Formula & Space group & Case & Method & Result \\
\hline
monoclinic HgMgTe3Zn & Cm & - & DFT (r2SCAN) & formation energy -0.59 eV/atom \\
trigonal As2Be2LiNa(11-20) & P-3m1 & 9.5 Å film & hybrid DFT (HSE06) & VBM depth below vacuum 4.87 eV \\